DFT results

| Compound | Symmetry | Functional | Result | observed |
|---|---|---|---|---|
| triclinic Fe11O12 | P-1, #2 | HSE06 | density 5.73 g/cm^3; decomposition energy ΔE_d (compound minus competing phases) 31 meV/atom | - |
| C15 ZrZn2 | Fd-3m | r²SCAN | density 7.42 g/cm^3; decomposition energy ΔE_d (compound minus competing phases) -52 meV/atom; cohesion energy 3.25 eV per atom; density of states at the Fermi energy 0.44 per eV per atom | density 7.16 g/cm³ (cubic) |
| Mn2ZnC | P63/mmc | r²SCAN | shear modulus 98 GPa; E 238 GPa | - |
| monoclinic ordered CuAlSe1.5S0.5 | C2, #5 | the RPA on the bulk modulus (on r2SCAN's orbitals) | random phase approximation (RPA) bulk modulus B 75.3 GPa | - |
| Ag3CoF6 | P21/c | r2SCAN+U | enthalpy of formation -1.6 eV per atom | - |
| L12 TaIr3 | Pm-3m, #221 | r²SCAN | calculated VBM–CBM gap 0.0 eV | - |
| wollastonite (CaSiO3) | P-1 | diffusion Monte Carlo on cohesion (with LDA's fixed nodes) | DMC atomization energy per atom 6.31 eV per atom | - |
| rhombohedral Y2SiTe | R-3m, #166 | r2SCAN+rVV10 | density 5.08 g/cm^3; decomposition energy ΔE_d (compound minus competing phases) 17 meV/atom; cohesion energy 5.31 eV per atom; density of states at the Fermi energy 0.12 per eV per atom | - |